Simulation summary

| compound | symmetry | system | method | result |
|---|---|---|---|---|
| Au₂InSn(001) | Pmmn | Sn-terminated, with 2 Au beneath | r2SCAN | outer atoms move out from slab middle (Sn) -0.09 Å |
| HgCdTe2 | P-4m2 | (001) surface, ending in half a plane of Hg over Te | r²SCAN+rVV10 | outer atoms move out from slab middle (Hg) -1.43 Å |
| Sc2CoSi2 | C2/m | (001) surface, ending in Sc over Si | r2SCAN | outer atoms move out from slab middle (Sc) -0.03 Å |
| C₄H₅CdN₂O₄P(100) | P2₁/c | terminated by H (out of CHN), with CN (out of CHN) and C₂H₂ beneath | r²SCAN+rVV10 | outer atoms move out from slab middle (H) 0.08 Å |
| Ta3S2 | Aem2 | (010) surface, ending in S over Ta | r2SCAN | outer atoms move out from slab middle (S) 0.07 Å |
| Al2SiO4F2 | Pnma | (010) surface, ending in F over AlO | r2SCAN | outer atoms move out from slab middle (F) 0.95 Å |
| Cs(NH₃)OH(011) | P2₁/c | terminated by H (out of NH₂O), with NHO (out of NH₂O) and CsH beneath | r²SCAN+rVV10 | outer atoms move out from slab middle (H) 0.17 Å |
| ZrTi2N | Cmmm | (110) surface, ending in half a plane of Zr over Ti | r2SCAN | outer atoms move out from slab middle (Zr) -0.25 Å |